CaMg2 in Fd-3m, no. 227; DFT-r2SCAN; total magnetic moment per atom 0.00 μB/atom
BiHC2O6 in C2, no. 5; DFT-HSE06; total magnetic moment per atom 0.00 μB/atom
ordered YBr0.5Cl2.5 in Pm, no. 6; r2SCAN+rVV10; total magnetic moment per atom 0.00 μB/atom
Cs3Au(CN)2 in P-3m1, no. 164; DFT-r2SCAN; total magnetic moment per atom 0.00 μB/atom
IrTeCl in C2/m, no. 12; r2SCAN+rVV10; total magnetic moment per atom 0.00 μB/atom
ReIrSi3 in Pcca, no. 54; DFT-r2SCAN; total magnetic moment per atom 0.00 μB/atom
RbLa2Pt3As3 in P-6m2, no. 187; DFT-r2SCAN; total magnetic moment per atom 0.00 μB/atom
Li2AuBi in Cmcm; r2SCAN+rVV10; total magnetic moment per atom 0.00 μB/atom